Calculations on the (010) face of nisbite (nickel diantimonide) (9.6 Å film) with PBE yield a work function φ of 4.53 eV.
With PBE, we obtain for a L12 Fe₃Ga(111) slab (8.3 Å film) a work function φ of 4.59 eV.